Relaxed structures from a DFT study of Ge at the coincidence interface of Rh(111) with N-terminated TiN(111)

They can include metastable forms and reference structures, such as a clean host or a free molecule. Learned potentials proposed many of the starting structures, and made any amorphous part.

A periodic cell (GeN52Rh95Ti39), relaxed in r2SCAN with the first 42 atoms held:
187
Lattice="10.7495 0 0 -5.3747 9.3093 0 -5.3747 3.1031 21.6533" pbc="T T T"
Ti 5.374 3.112 17.783
Ti -2.484 3.81 17.783
Ti 0.38 4.551 17.793
Ti 3.301 5.223 17.793
Ti -4.519 5.936 17.786
Ti -1.626 6.723 17.834
Ti 1.259 7.416 17.793
Ti -6.606 8.067 17.834
Ti -0.823 9.596 17.786
Ti -8.7 10.267 17.783
Ti -5.842 10.967 17.786
Ti -2.952 11.709 17.834
Ti -3.728 8.833 17.927
N 0.761 2.892 18.72
N 3.7 3.566 18.724
N -1.254 5.034 18.724
N 1.647 5.73 18.673
N -6.202 6.382 18.72
N -0.368 7.916 18.72
N 2.494 8.59 18.724
N -3.282 7.118 18.843
N -5.437 9.304 18.843
N -2.466 10.077 18.843
N -4.146 4.289 18.853
N 0.416 10.743 18.853
N -7.455 11.467 18.853
Rh -2.357 3.338 20.601
Rh 0.396 3.372 20.629
Rh 3.08 3.438 20.626
Rh -5.03 3.458 20.601
Rh -1.055 5.634 20.626
Rh -6.436 5.826 20.629
Rh -3.788 5.757 20.551
Rh -2.447 7.959 20.623
Rh 0.23 7.992 20.629
Rh -7.835 8.117 20.626
Rh -5.126 8.16 20.623
Rh -1.035 10.319 20.551
Rh -9.172 10.393 20.601
Rh -6.362 10.422 20.551
Rh -3.612 10.38 20.623
Rh 1.647 5.73 20.652
Rh 2.969 1.827 1.129
Rh 0.283 1.859 1.131
Rh 4.316 4.142 1.148
Rh 1.604 4.164 1.128
Rh -2.401 6.529 1.128
Rh 0.304 6.545 1.123
Rh 3.02 6.482 1.128
Rh 5.676 6.488 1.134
Rh -1.03 8.842 1.131
Rh 1.685 8.838 1.149
Rh 4.361 8.829 1.133
Rh 5.682 1.846 1.151
Rh 8.367 1.857 1.152
Rh -1.068 4.208 1.15
Rh 7.014 4.176 1.15
Rh -3.733 8.833 1.152
Rh -1.045 1.062 3.331
Rh 1.638 1.071 3.312
Rh 4.324 1.078 3.317
Rh 7.02 1.067 3.33
Rh -2.38 3.401 3.334
Rh 0.298 3.401 3.317
Rh 2.977 3.41 3.321
Rh 5.671 3.411 3.322
Rh -3.727 5.737 3.325
Rh -1.039 5.731 3.321
Rh 1.642 5.735 3.321
Rh 4.326 5.737 3.32
Rh -5.076 8.055 3.321
Rh -2.389 8.058 3.31
Rh 0.301 8.053 3.311
Rh 2.989 8.051 3.335
Rh -1.049 2.615 5.524
Rh 1.616 2.633 5.482
Rh 4.33 2.64 5.487
Rh 7.036 2.64 5.488
Rh -2.388 4.948 5.521
Rh 0.293 4.944 5.514
Rh 2.985 4.96 5.513
Rh 5.681 4.96 5.51
Rh -3.729 7.284 5.525
Rh -1.047 7.259 5.481
Rh 1.636 7.287 5.514
Rh 4.333 7.285 5.529
Rh -5.076 9.605 5.535
Rh -2.394 9.608 5.501
Rh 0.294 9.618 5.5
Rh 2.98 9.612 5.541
Rh 2.964 1.901 7.623
Rh 5.674 1.917 7.632
Rh 0.316 1.821 7.731
Rh 8.344 1.81 7.742
Rh -1.018 4.128 7.718
Rh -3.686 4.194 7.708
Rh 1.645 4.177 7.699
Rh 4.34 4.238 7.688
Rh -5.057 6.545 7.723
Rh -2.37 6.479 7.7
Rh 0.289 6.49 7.694
Rh 2.969 6.526 7.708
Rh -3.729 8.838 7.702
Rh -1.076 8.798 7.65
Rh 1.591 8.842 7.717
Rh 4.311 8.839 7.735
Ge -1.076 10.374 9.529
Rh -2.386 3.279 9.898
Rh 0.409 3.301 9.89
Rh 3.109 3.449 9.878
Rh 5.714 3.553 9.856
Rh -1.03 5.607 9.887
Rh -3.684 5.694 9.927
Rh 1.641 5.722 9.864
Rh 4.341 5.853 9.886
Rh -2.43 7.939 9.912
Rh 0.178 7.989 9.879
Rh 2.867 8.124 9.885
Rh -5.083 8.169 9.917
Rh -3.465 10.348 9.985
Rh -6.491 10.36 9.972
Rh 1.291 10.404 9.993
N -2.016 2.148 11.671
N -4.168 4.33 11.693
N -3.307 7.184 11.682
N -5.38 9.299 11.679
N 0.802 2.869 11.8
N 3.68 3.52 11.81
N -1.253 5.078 11.798
N 1.649 5.73 11.842
N 4.546 6.424 11.793
N -0.404 7.909 11.808
N 2.525 8.58 11.802
N -2.512 10.039 11.803
N 0.402 10.724 11.819
Ti 7.047 2.637 12.626
Ti -0.846 3.395 12.685
Ti 2.044 4.043 12.718
Ti 4.924 4.736 12.682
Ti -2.936 5.531 12.733
Ti -0.006 6.239 12.723
Ti 2.91 6.914 12.725
Ti -4.975 7.648 12.737
Ti -2.081 8.354 12.746
Ti 0.868 9.063 12.708
Ti -6.991 9.799 12.738
Ti -4.142 10.502 12.746
Ti 4.128 1.869 12.807
N 5.378 3.109 14.05
N -2.49 3.818 14.027
N 2.457 2.385 14.095
N 0.403 4.54 14.083
N 3.304 5.248 14.084
N -4.549 5.978 14.056
N -1.67 6.693 14.072
N 1.237 7.404 14.091
N -6.61 8.118 14.069
N -3.736 8.83 14.081
N -0.842 9.546 14.087
N 2.074 10.272 14.051
N -5.798 10.976 14.07
Ti -4.146 4.285 15.235
Ti -7.457 11.474 15.246
Ti 0.798 2.852 15.265
Ti 3.718 3.562 15.273
Ti -1.273 5.025 15.262
Ti 1.646 5.729 15.259
Ti -6.184 6.435 15.26
Ti -3.311 7.173 15.298
Ti -0.423 7.903 15.269
Ti 2.501 8.61 15.268
Ti -5.374 9.295 15.296
Ti -2.508 10.022 15.309
Ti 0.43 10.748 15.26
N 2.057 4.057 16.438
N -0.009 6.21 16.437
N 2.893 6.922 16.436
N -3.726 2.63 16.47
N -0.847 3.342 16.457
N 4.963 4.769 16.458
N -2.905 5.486 16.47
N -4.962 7.644 16.501
N -2.084 8.358 16.504
N 0.825 9.082 16.46
N -7.04 9.797 16.471
N -4.144 10.495 16.506
N -1.239 11.221 16.474

A periodic cell (GeN52Rh95Ti39), relaxed in r2SCAN with the first 42 atoms held:
187
Lattice="10.7495 0 0 -5.3747 9.3093 0 -5.3747 3.1031 21.6533" pbc="T T T"
Ti 5.374 3.112 17.783
Ti -2.484 3.81 17.783
Ti 0.38 4.551 17.793
Ti 3.301 5.223 17.793
Ti -4.519 5.936 17.786
Ti -1.626 6.723 17.834
Ti 1.259 7.416 17.793
Ti -6.606 8.067 17.834
Ti -0.823 9.596 17.786
Ti -8.7 10.267 17.783
Ti -5.842 10.967 17.786
Ti -2.952 11.709 17.834
Ti -3.728 8.833 17.927
N 0.761 2.892 18.72
N 3.7 3.566 18.724
N -1.254 5.034 18.724
N 1.647 5.73 18.673
N -6.202 6.382 18.72
N -0.368 7.916 18.72
N 2.494 8.59 18.724
N -3.282 7.118 18.843
N -5.437 9.304 18.843
N -2.466 10.077 18.843
N -4.146 4.289 18.853
N 0.416 10.743 18.853
N -7.455 11.467 18.853
Rh -2.357 3.338 20.601
Rh 0.396 3.372 20.629
Rh 3.08 3.438 20.626
Rh -5.03 3.458 20.601
Rh -1.055 5.634 20.626
Rh -6.436 5.826 20.629
Rh -3.788 5.757 20.551
Rh -2.447 7.959 20.623
Rh 0.23 7.992 20.629
Rh -7.835 8.117 20.626
Rh -5.126 8.16 20.623
Rh -1.035 10.319 20.551
Rh -9.172 10.393 20.601
Rh -6.362 10.422 20.551
Rh -3.612 10.38 20.623
Rh 1.647 5.73 20.652
Rh 2.97 1.827 1.135
Rh 0.288 1.859 1.136
Rh 1.608 4.162 1.133
Rh -2.398 6.533 1.135
Rh 0.306 6.547 1.132
Rh 3.021 6.481 1.133
Rh 5.676 6.489 1.135
Rh -1.029 8.841 1.136
Rh 4.362 8.829 1.135
Rh 5.679 1.845 1.163
Rh 8.369 1.856 1.163
Rh 4.316 4.141 1.155
Rh -1.064 4.211 1.155
Rh 7.014 4.178 1.163
Rh -3.73 8.834 1.164
Rh 1.684 8.837 1.155
Rh -1.043 1.072 3.326
Rh 1.643 1.073 3.331
Rh 4.329 1.079 3.326
Rh 7.02 1.07 3.342
Rh -2.381 3.408 3.342
Rh 0.306 3.404 3.329
Rh 2.982 3.403 3.342
Rh 5.671 3.406 3.342
Rh -3.726 5.733 3.326
Rh -1.04 5.739 3.343
Rh 1.645 5.732 3.331
Rh 4.332 5.734 3.329
Rh -5.069 8.058 3.331
Rh -2.388 8.062 3.331
Rh 0.299 8.054 3.329
Rh 2.993 8.052 3.342
Rh -1.048 2.616 5.524
Rh 1.639 2.619 5.531
Rh 4.337 2.624 5.534
Rh 7.019 2.627 5.537
Rh -2.393 4.951 5.534
Rh 0.294 4.95 5.526
Rh 2.996 4.951 5.525
Rh 5.688 4.956 5.524
Rh -3.727 7.286 5.543
Rh -1.046 7.292 5.531
Rh 1.645 7.291 5.526
Rh 4.342 7.282 5.531
Rh -5.071 9.604 5.542
Rh -2.392 9.61 5.544
Rh 0.294 9.62 5.524
Rh 2.988 9.617 5.534
Rh 0.319 1.818 7.728
Rh 8.36 1.81 7.731
Rh 2.993 1.878 7.728
Rh 5.639 1.877 7.73
Rh -1.017 4.15 7.712
Rh -3.691 4.2 7.731
Rh 1.65 4.183 7.709
Rh 4.346 4.22 7.711
Rh -5.05 6.541 7.729
Rh -2.367 6.491 7.728
Rh 0.299 6.503 7.709
Rh 2.984 6.512 7.709
Rh -1.081 8.836 7.728
Rh 1.605 8.828 7.713
Rh 4.309 8.828 7.727
Ge -3.73 8.836 7.781
Rh -2.33 3.301 9.891
Rh 0.381 3.343 9.894
Rh 3.059 3.475 9.896
Rh 5.737 3.506 9.889
Rh -1.016 5.636 9.897
Rh 1.645 5.731 9.864
Rh 4.345 5.832 9.894
Rh -2.423 8.004 9.916
Rh 0.208 8.02 9.895
Rh -5.106 8.121 9.916
Rh 2.892 8.084 9.896
Rh -3.662 10.383 9.918
Rh 1.526 10.391 9.892
Rh -3.665 5.703 9.968
Rh -6.475 10.347 9.962
Rh -1.05 10.455 9.962
N -2.02 2.159 11.68
N -4.176 4.342 11.679
N -3.318 7.174 11.667
N -5.371 9.31 11.668
N -2.495 10.019 11.667
N 0.387 10.693 11.681
N 0.795 2.873 11.799
N 3.663 3.544 11.802
N -1.256 5.078 11.803
N 1.646 5.731 11.848
N 4.546 6.423 11.799
N -0.402 7.897 11.8
N 2.532 8.571 11.803
Ti 7.022 2.628 12.597
Ti 4.115 1.863 12.731
Ti -0.851 3.395 12.689
Ti 2.033 4.044 12.727
Ti 4.919 4.736 12.689
Ti -2.937 5.525 12.733
Ti -0.008 6.24 12.728
Ti 2.913 6.91 12.728
Ti -4.971 7.651 12.734
Ti -2.085 8.35 12.735
Ti 0.87 9.064 12.689
Ti -6.989 9.804 12.732
Ti -4.133 10.5 12.734
N 5.375 3.101 14.023
N -2.496 3.817 14.022
N 2.061 10.276 14.023
N 2.47 2.377 14.067
N 0.401 4.536 14.087
N 3.303 5.249 14.088
N -4.55 5.978 14.056
N -1.67 6.695 14.068
N 1.235 7.405 14.088
N -6.609 8.121 14.068
N -3.728 8.833 14.061
N -0.844 9.549 14.056
N -5.789 10.973 14.057
Ti -4.146 4.282 15.233
Ti 0.423 10.748 15.232
Ti -7.462 11.472 15.232
Ti 0.799 2.849 15.264
Ti 3.719 3.554 15.259
Ti -1.274 5.024 15.259
Ti 1.647 5.73 15.262
Ti -6.183 6.436 15.263
Ti -3.31 7.179 15.289
Ti -0.425 7.907 15.263
Ti 2.495 8.613 15.258
Ti -5.37 9.298 15.288
Ti -2.504 10.023 15.289
N 2.058 4.055 16.435
N -0.011 6.212 16.435
N 2.892 6.926 16.435
N -3.728 2.627 16.46
N -0.847 3.34 16.453
N 4.963 4.767 16.453
N -2.907 5.484 16.465
N -4.961 7.644 16.5
N -2.082 8.36 16.499
N 0.823 9.084 16.453
N -7.04 9.797 16.465
N -4.143 10.495 16.499
N -1.239 11.22 16.466

A periodic cell (GeN52Rh95Ti39), relaxed in r2SCAN with the first 42 atoms held:
187
Lattice="10.7495 0 0 -5.3747 9.3093 0 -5.3747 3.1031 21.6533" pbc="T T T"
Ti 5.374 3.112 17.783
Ti -2.484 3.81 17.783
Ti 0.38 4.551 17.793
Ti 3.301 5.223 17.793
Ti -4.519 5.936 17.786
Ti -1.626 6.723 17.834
Ti 1.259 7.416 17.793
Ti -6.606 8.067 17.834
Ti -0.823 9.596 17.786
Ti -8.7 10.267 17.783
Ti -5.842 10.967 17.786
Ti -2.952 11.709 17.834
Ti -3.728 8.833 17.927
N 0.761 2.892 18.72
N 3.7 3.566 18.724
N -1.254 5.034 18.724
N 1.647 5.73 18.673
N -6.202 6.382 18.72
N -0.368 7.916 18.72
N 2.494 8.59 18.724
N -3.282 7.118 18.843
N -5.437 9.304 18.843
N -2.466 10.077 18.843
N -4.146 4.289 18.853
N 0.416 10.743 18.853
N -7.455 11.467 18.853
Rh -2.357 3.338 20.601
Rh 0.396 3.372 20.629
Rh 3.08 3.438 20.626
Rh -5.03 3.458 20.601
Rh -1.055 5.634 20.626
Rh -6.436 5.826 20.629
Rh -3.788 5.757 20.551
Rh -2.447 7.959 20.623
Rh 0.23 7.992 20.629
Rh -7.835 8.117 20.626
Rh -5.126 8.16 20.623
Rh -1.035 10.319 20.551
Rh -9.172 10.393 20.601
Rh -6.362 10.422 20.551
Rh -3.612 10.38 20.623
Rh 1.647 5.73 20.652
Rh 2.978 1.827 1.141
Rh 0.288 1.86 1.143
Rh 1.61 4.168 1.139
Rh -2.398 6.533 1.138
Rh 0.305 6.55 1.13
Rh 3.025 6.484 1.13
Rh 5.679 6.49 1.138
Rh -1.026 8.842 1.136
Rh 4.363 8.831 1.136
Rh 5.686 1.849 1.157
Rh 8.367 1.859 1.157
Rh 4.322 4.143 1.156
Rh -1.066 4.212 1.155
Rh 7.015 4.177 1.159
Rh -3.729 8.834 1.159
Rh 1.687 8.841 1.158
Rh -1.036 1.075 3.326
Rh 1.646 1.078 3.328
Rh 4.328 1.082 3.328
Rh 7.024 1.071 3.346
Rh -2.379 3.409 3.346
Rh 0.307 3.409 3.327
Rh 2.985 3.406 3.339
Rh 5.674 3.406 3.345
Rh -3.722 5.74 3.336
Rh -1.034 5.742 3.343
Rh 1.648 5.729 3.32
Rh 4.33 5.737 3.328
Rh -5.07 8.061 3.329
Rh -2.38 8.066 3.329
Rh 0.307 8.058 3.329
Rh 2.993 8.056 3.341
Rh -1.044 2.622 5.524
Rh 1.642 2.629 5.532
Rh 4.336 2.629 5.535
Rh 7.023 2.629 5.537
Rh -2.383 4.956 5.541
Rh 0.303 4.956 5.519
Rh 2.993 4.957 5.519
Rh 5.686 4.956 5.527
Rh -3.723 7.291 5.538
Rh -1.039 7.295 5.534
Rh 1.651 7.292 5.524
Rh 4.343 7.283 5.529
Rh -5.07 9.617 5.531
Rh -2.383 9.62 5.533
Rh 0.307 9.618 5.542
Rh 2.99 9.612 5.548
Rh 0.315 1.832 7.724
Rh 8.356 1.81 7.743
Rh 2.994 1.877 7.726
Rh 5.637 1.901 7.735
Rh -3.688 4.204 7.737
Rh -1.013 4.157 7.711
Rh 1.651 4.191 7.703
Rh 4.349 4.23 7.713
Rh -5.05 6.536 7.73
Rh -2.364 6.508 7.729
Rh 0.31 6.517 7.715
Rh 2.989 6.51 7.704
Rh -3.724 8.84 7.705
Rh -1.068 8.847 7.73
Ge 1.617 8.846 7.747
Rh 4.341 8.828 7.724
Rh -2.333 3.31 9.901
Rh 0.378 3.349 9.888
Rh 3.066 3.479 9.886
Rh 5.743 3.519 9.905
Rh -1.025 5.64 9.893
Rh 1.646 5.741 9.867
Rh 4.35 5.842 9.895
Rh -2.433 8.009 9.918
Rh 0.184 8.017 9.906
Rh -5.1 8.136 9.922
Rh 2.892 8.1 9.864
Rh -3.653 10.384 9.915
Rh 1.535 10.408 9.889
Rh -3.668 5.718 9.961
Rh -6.471 10.357 9.963
Rh -1.039 10.461 9.965
N -2.027 2.158 11.679
N -4.179 4.338 11.687
N -3.312 7.171 11.672
N -5.381 9.3 11.669
N -2.504 10.023 11.672
N 0.377 10.692 11.682
N 0.794 2.87 11.793
N 3.658 3.544 11.8
N -1.256 5.078 11.803
N 1.642 5.731 11.848
N 4.543 6.425 11.799
N -0.409 7.898 11.81
N 2.523 8.569 11.79
Ti 7.017 2.629 12.606
Ti 4.11 1.863 12.735
Ti -0.853 3.393 12.687
Ti 2.03 4.044 12.725
Ti 4.913 4.736 12.688
Ti -2.942 5.522 12.735
Ti -0.012 6.238 12.731
Ti 2.906 6.913 12.721
Ti -4.976 7.648 12.737
Ti -2.088 8.349 12.743
Ti 0.862 9.065 12.685
Ti -6.998 9.8 12.726
Ti -4.137 10.502 12.734
N 5.371 3.099 14.023
N -2.499 3.816 14.021
N 2.058 10.273 14.022
N 2.465 2.376 14.068
N 0.399 4.535 14.086
N 3.301 5.249 14.086
N -4.552 5.977 14.057
N -1.671 6.694 14.071
N 1.235 7.405 14.088
N -6.614 8.12 14.066
N -3.732 8.833 14.062
N -0.847 9.55 14.058
N -5.795 10.971 14.054
Ti -4.148 4.281 15.233
Ti 0.42 10.747 15.233
Ti -7.463 11.471 15.232
Ti 0.796 2.847 15.262
Ti 3.717 3.554 15.259
Ti -1.276 5.023 15.258
Ti 1.646 5.729 15.26
Ti -6.185 6.434 15.263
Ti -3.312 7.178 15.291
Ti -0.426 7.906 15.265
Ti 2.494 8.613 15.258
Ti -5.372 9.298 15.289
Ti -2.508 10.023 15.29
N 2.056 4.054 16.435
N -0.012 6.211 16.435
N 2.891 6.925 16.434
N -3.729 2.627 16.46
N -0.848 3.339 16.453
N 4.961 4.766 16.453
N -2.908 5.483 16.466
N -4.962 7.644 16.5
N -2.084 8.36 16.5
N 0.822 9.084 16.453
N -7.042 9.797 16.465
N -4.144 10.495 16.5
N -1.24 11.219 16.466

A periodic cell (GeN52Rh95Ti39), relaxed in r2SCAN with the first 42 atoms held:
187
Lattice="10.7495 0 0 -5.3747 9.3093 0 -5.3747 3.1031 21.6533" pbc="T T T"
Ti 5.374 3.112 17.783
Ti -2.484 3.81 17.783
Ti 0.38 4.551 17.793
Ti 3.301 5.223 17.793
Ti -4.519 5.936 17.786
Ti -1.626 6.723 17.834
Ti 1.259 7.416 17.793
Ti -6.606 8.067 17.834
Ti -0.823 9.596 17.786
Ti -8.7 10.267 17.783
Ti -5.842 10.967 17.786
Ti -2.952 11.709 17.834
Ti -3.728 8.833 17.927
N 0.761 2.892 18.72
N 3.7 3.566 18.724
N -1.254 5.034 18.724
N 1.647 5.73 18.673
N -6.202 6.382 18.72
N -0.368 7.916 18.72
N 2.494 8.59 18.724
N -3.282 7.118 18.843
N -5.437 9.304 18.843
N -2.466 10.077 18.843
N -4.146 4.289 18.853
N 0.416 10.743 18.853
N -7.455 11.467 18.853
Rh -2.357 3.338 20.601
Rh 0.396 3.372 20.629
Rh 3.08 3.438 20.626
Rh -5.03 3.458 20.601
Rh -1.055 5.634 20.626
Rh -6.436 5.826 20.629
Rh -3.788 5.757 20.551
Rh -2.447 7.959 20.623
Rh 0.23 7.992 20.629
Rh -7.835 8.117 20.626
Rh -5.126 8.16 20.623
Rh -1.035 10.319 20.551
Rh -9.172 10.393 20.601
Rh -6.362 10.422 20.551
Rh -3.612 10.38 20.623
Rh 1.647 5.73 20.652
Rh 2.967 1.828 1.14
Rh 0.281 1.858 1.136
Rh 1.602 4.164 1.131
Rh -2.405 6.533 1.142
Rh 0.301 6.549 1.131
Rh 3.016 6.483 1.133
Rh 5.669 6.489 1.137
Rh -1.034 8.844 1.136
Rh 4.355 8.831 1.138
Rh 5.676 1.845 1.157
Rh 8.36 1.856 1.159
Rh 4.31 4.142 1.152
Rh -1.07 4.207 1.157
Rh 7.003 4.174 1.162
Rh -3.737 8.835 1.155
Rh 1.679 8.84 1.155
Rh -1.051 1.073 3.337
Rh 1.634 1.078 3.327
Rh 4.313 1.081 3.336
Rh 7.008 1.073 3.347
Rh -2.394 3.408 3.34
Rh 0.291 3.408 3.32
Rh 2.97 3.405 3.34
Rh 5.663 3.408 3.335
Rh -3.736 5.737 3.335
Rh -1.048 5.738 3.336
Rh 1.635 5.732 3.332
Rh 4.32 5.734 3.328
Rh -5.08 8.059 3.328
Rh -2.397 8.059 3.319
Rh 0.289 8.056 3.328
Rh 2.981 8.053 3.342
Rh -1.06 2.624 5.522
Rh 1.627 2.623 5.531
Rh 4.315 2.629 5.544
Rh 7.001 2.632 5.535
Rh 0.279 4.949 5.518
Rh -2.404 4.952 5.538
Rh 2.98 4.955 5.524
Rh 5.673 4.955 5.52
Rh -3.74 7.284 5.531
Rh -1.063 7.288 5.522
Rh 1.625 7.288 5.524
Rh 4.326 7.282 5.534
Rh -5.09 9.61 5.536
Rh -2.407 9.617 5.541
Rh 0.28 9.623 5.526
Rh 2.972 9.619 5.543
Rh 0.29 1.829 7.728
Rh 8.332 1.812 7.736
Rh 5.615 1.876 7.738
Rh -1.035 4.147 7.707
Rh 1.638 4.181 7.708
Rh 4.334 4.235 7.712
Rh 7.033 4.195 7.731
Rh -2.39 6.501 7.723
Rh 0.281 6.502 7.705
Rh 2.961 6.521 7.709
Rh 5.673 6.538 7.728
Rh -3.753 8.828 7.703
Rh -1.09 8.828 7.716
Rh 1.581 8.837 7.718
Rh 4.297 8.833 7.732
Ge 2.964 1.88 7.773
Rh -2.37 3.305 9.886
Rh 0.357 3.349 9.893
Rh 3.038 3.5 9.895
Rh 5.7 3.504 9.89
Rh -1.041 5.636 9.882
Rh 1.628 5.745 9.867
Rh 4.326 5.845 9.898
Rh -2.453 8.001 9.919
Rh 0.19 8.023 9.894
Rh -5.126 8.14 9.924
Rh 2.874 8.105 9.886
Rh -3.701 10.384 9.893
Rh -1.131 10.417 9.904
Rh 1.456 10.394 9.941
Rh -3.691 5.7 9.964
Rh -6.502 10.364 9.977
N -2.004 2.153 11.675
N -4.162 4.341 11.682
N -3.303 7.175 11.672
N -5.373 9.294 11.683
N -2.484 10.034 11.651
N 0.428 10.705 11.724
N 0.81 2.865 11.79
N 3.679 3.534 11.799
N -1.244 5.08 11.798
N 1.653 5.726 11.848
N 4.554 6.424 11.802
N -0.393 7.901 11.802
N 2.543 8.57 11.806
Ti 7.046 2.633 12.609
Ti 4.137 1.858 12.721
Ti -0.836 3.395 12.685
Ti 2.046 4.038 12.725
Ti 4.93 4.734 12.682
Ti -2.926 5.53 12.732
Ti 0 6.239 12.726
Ti 2.917 6.907 12.728
Ti -4.965 7.648 12.74
Ti -2.068 8.352 12.732
Ti 0.885 9.064 12.698
Ti -6.978 9.801 12.742
Ti -4.116 10.5 12.728
N 5.384 3.1 14.027
N -2.484 3.817 14.023
N 2.075 10.273 14.035
N 2.476 2.374 14.066
N 0.41 4.535 14.083
N 3.311 5.246 14.085
N -4.541 5.976 14.057
N -1.662 6.696 14.067
N 1.244 7.404 14.089
N -6.603 8.118 14.073
N -3.72 8.834 14.06
N -0.836 9.551 14.057
N -5.781 10.972 14.056
Ti -4.138 4.284 15.233
Ti 0.429 10.748 15.237
Ti -7.453 11.472 15.237
Ti 0.804 2.846 15.261
Ti 3.725 3.553 15.257
Ti -1.268 5.024 15.259
Ti 1.651 5.726 15.26
Ti -6.177 6.433 15.263
Ti -3.303 7.179 15.29
Ti -0.419 7.904 15.263
Ti 2.503 8.61 15.264
Ti -5.362 9.297 15.292
Ti -2.498 10.024 15.287
N 2.063 4.054 16.434
N -0.006 6.212 16.435
N 2.896 6.923 16.436
N -3.724 2.627 16.462
N -0.842 3.34 16.453
N 4.967 4.766 16.453
N -2.902 5.484 16.466
N -4.956 7.644 16.501
N -2.078 8.36 16.498
N 0.826 9.083 16.453
N -7.036 9.796 16.467
N -4.138 10.494 16.499
N -1.234 11.219 16.465
